Task: estimate the r²SCAN+rVV10 result for La2SnSb4 (P-4m2).
Answer: absorption of a small sphere in water (400 to 700 nm) 14 μm²/μm³ and absorption of a small sphere in water (700 to 1350 nm) 7.0 μm²/μm³

Q: What does r²SCAN+rVV10 give for trigonal TlAgSeCl6 (P312)?
A: The energy of formation is -0.7 eV per atom.

Task: estimate the r²SCAN+rVV10 result for triclinic C24H18CuN2O8 (P-1).
Answer: energy above hull 224 meV/atom, cohesive energy 5.27 eV/atom and density 1.61 g/cm³

Q: What does r2SCAN give for orthorhombic Hf6FePt2 (Amm2)?
A: The states at the Fermi level is 0.86 per eV per atom.

Q: What does r2SCAN give for tetragonal Fe6AlSi (P4/mmm)?
A: The colour CIELAB (L*) is 83, the colour CIELAB (a*) is 1, the colour CIELAB (b*) is 8 and the colour CIELAB (C*) is 8.

Q: What does r2SCAN give for monoclinic Na2UO2Se2 (C2/m)?
A: The mean electron mass is 11.00 electron masses.

Task: estimate the r2SCAN result for tetragonal NbNi14Sn (P4/mmm).
Answer: nearest neighbours (Ni–Ni) 2.44 Å, nearest neighbours (Nb–Ni) 2.54 Å and nearest neighbours (Ni–Sn) 2.54 Å

Q: What does r²SCAN+rVV10 give for CsSnI2Cl (Cm)?
A: The hole mass (along b) is 0.049 m_e, the hole mass (along a) is 0.053 m_e and the hole mass (along c) is 0.20 m_e.